DFT results

According to r²SCAN, a neutral missing Sn atom (v$_{\mathrm{Sn}}$) (next to 2 S and 4 Se) in Sn$_4$S$_3$Se$_3$Te$_2$ [Pm, No. 6] (24-atom supercell) has a mean density of states in a window of roughly ±0.4 eV centred on E$_F$ of 0.162 states/eV per atom.
At the PBEsol level, BaSr$_3$Pd [Pm$\bar{3}$m, No. 221] shows a mean density of states in a window of roughly ±0.4 eV centred on E$_F$ of 0.856 states/eV per atom, an isotropic shear modulus μ (Hill approximation) of 10.95 GPa, an aggregate Young's modulus Y (VRH) of 27.80 GPa, a C11 of 37.93 GPa, a C12 of 11.21 GPa and a C44 of 9.58 GPa.
According to HISS, TiNi$_3$Ge$_2$ [P6$_3$/mmc, No. 194] has a mean density of states in a window of roughly ±0.4 eV centred on E$_F$ of 0.457 states/eV per atom.
At the PBEsol level, Ir$_3$Ni [Pmmm, No. 47] shows a mean density of states in a window of roughly ±0.4 eV centred on E$_F$ of 1.142 states/eV per atom.
According to HSE06, a neutral missing N atom (v$_{\mathrm{N}}$) (site 4 of 6) in Cr$_3$HfTi$_2$N$_6$ [P3m1, No. 156] (48-atom supercell) has a mean density of states in a window of roughly ±0.4 eV centred on E$_F$ of 0.213 states/eV per atom, a DOS spin polarization near E$_F$ of -10.02 %, a total magnetic moment per cell of 31.78 μB and a largest local spin magnetic moment μ$_{spin}$ of 2.832 μB.
According to HSE06, Sn substituting for Ge in TiVGe [P4/nmm] (1 in 8) has a mean density of states in a window of roughly ±0.4 eV centred on E$_F$ of 0.425 states/eV per atom.
According to r²SCAN, a P substitutional on N (P$_{\mathrm{N}}$) (next to 3 Ti and 3 Zr) in ZrTiV$_2$N$_4$ [R$\bar{3}$m, No. 166] (4.17% P-doped) (remark: doubtful: the cells may differ in a second way, such as a distortion that only some of them made, so their differences needn't come from the stated change) has a mean density of states in a window of roughly ±0.4 eV centred on E$_F$ of 0.544 states/eV per atom.
According to MVS, ScTi$_2$Fe$_3$ [P4/mmm, No. 123] has a mean density of states in a window of roughly ±0.4 eV centred on E$_F$ of 0.928 states/eV per atom.
According to vdW-DF-cx, C substituting for P (next to 6 Ti) in HfTi3As2P2 [P3m1] (1 in 8) has a mean density of states in a window of roughly ±0.4 eV centred on E$_F$ of 0.404 states/eV per atom.
According to LDA, Al substituting for Co in Zr4CoP [P4/mcc] (1 in 4) has a mean density of states in a window of roughly ±0.4 eV centred on E$_F$ of 1.000 states/eV per atom.
At the PBEsol level, a neutral missing C atom (v$_{\mathrm{C}}$) (site 3 of 3) in Ti$_3$Nb$_2$Al$_2$C$_3$ [R3m, No. 160] (40-atom supercell) shows a mean density of states in a window of roughly ±0.4 eV centred on E$_F$ of 0.441 states/eV per atom.
According to r2SCAN+rVV10, a Cu substitutional on Fe (Cu$_{\mathrm{Fe}}$) (6-fold site) in Fe$_7$Al$_4$Ge$_6$ [Im$\bar{3}$m, No. 229] (1/14 substitution) (remark: doubtful) has a mean density of states in a window of roughly ±0.4 eV centred on E$_F$ of 0.429 states/eV per atom, a DOS spin polarization near E$_F$ of -29.61 %, a total magnetic moment per cell of 18.25 μB and a largest local spin magnetic moment μ$_{spin}$ of 1.901 μB.
At the r²SCAN level, Mn substituting for Co (site 2 of 4) in Co4PtNi3 [R3m] (25% Mn) shows a mean density of states in a window of roughly ±0.4 eV centred on E$_F$ of 0.911 states/eV per atom, a DOS spin polarization near E$_F$ of -66.47 %, a total magnetic moment per cell of 11.61 μB and a largest local spin magnetic moment μ$_{spin}$ of 3.548 μB.
According to PBEsol, a Ti substitutional on Zr (Ti$_{\mathrm{Zr}}$) in HfZrIr$_4$Zn$_2$ [P4/mmm, No. 123] (1/4 substitution) (remark: doubtful) has a mean density of states in a window of roughly ±0.4 eV centred on E$_F$ of 0.197 states/eV per atom.
According to HSE06, Co2Pd7Ni5 [P3m1] (remark: doubtful: the cell isn't fully relaxed) has a mean density of states in a window of roughly ±0.4 eV centred on E$_F$ of 0.532 states/eV per atom, a DOS spin polarization near E$_F$ of -52.48 % and a largest local spin magnetic moment μ$_{spin}$ of 2.148 μB.
At the r²SCAN level, a neutral missing Hf atom (v$_{\mathrm{Hf}}$) in L21 HfCo$_2$Ga (32-atom supercell) (remark: doubtful) shows a mean density of states in a window of roughly ±0.4 eV centred on E$_F$ of 0.691 states/eV per atom, a DOS spin polarization near E$_F$ of -3.86 %, a total magnetic moment per cell of 10.04 μB and a largest local spin magnetic moment μ$_{spin}$ of 0.932 μB.
At the PBEsol level, the neutral Y self-interstitial (Y$_{\mathrm{i}}$) in Y$_3$ZrO [Pm$\bar{3}$m, No. 221] (40-atom supercell) shows a mean density of states in a window of roughly ±0.4 eV centred on E$_F$ of 0.984 states/eV per atom.
According to PBEsol, a vanadium substitutional on Co in Co$_3$Si [P6$_3$/mmc, No. 194] (1/18 substitution) has a mean density of states in a window of roughly ±0.4 eV centred on E$_F$ of 1.221 states/eV per atom.
According to PBEsol, a neutral missing As atom (v$_{\mathrm{As}}$) (4-fold site) in Sr$_2$Pd$_4$As$_3$ [C2, No. 5] (36-atom supercell) has a mean density of states in a window of roughly ±0.4 eV centred on E$_F$ of 0.498 states/eV per atom.
According to PBEsol, Mo substituting for Sb in Ba2DySbO6 [Fm-3m] (1 in 4) (remark: doubtful: the run may have ended in a false, metastable or unconverged electronic or spin state) has a mean density of states in a window of roughly ±0.4 eV centred on E$_F$ of 0.516 states/eV per atom and a largest local spin magnetic moment μ$_{spin}$ of 4.788 μB.
At the HSE03 level, a neutral Mo vacancy defect (site 1 of 2) in WTiMo2S8 [Pmm2, no. 25] (24-atom cell) shows a mean density of states in a window of roughly ±0.4 eV centred on E$_F$ of 0.441 states/eV per atom.
At the PBEsol level, Mg substituting for Na in NaLi2CrO4 [I-42m] (1 in 4) shows a mean density of states in a window of roughly ±0.4 eV centred on E$_F$ of 0.312 states/eV per atom, a DOS spin polarization near E$_F$ of 99.44 %, a total magnetic moment per cell of 5 μB and a largest local spin magnetic moment μ$_{spin}$ of 1.133 μB.
At the WC level, an Al substitutional on Ni (Al$_{\mathrm{Ni}}$) in nickel monosilicide (NiSi) [Pmmn, No. 59] (1/16 substitution) shows a mean density of states in a window of roughly ±0.4 eV centred on E$_F$ of 0.350 states/eV per atom.
At the PBEsol level, neutral C on the N site (C$_{\mathrm{N}}$) (next to 6 Zr) in Zr$_4$NbCN$_4$ [R$\bar{3}$m, No. 166] (30-atom supercell) (remark: doubtful: it relaxed to a cell whose proportions differ from the given one's by over 8%) shows a mean density of states in a window of roughly ±0.4 eV centred on E$_F$ of 0.306 states/eV per atom.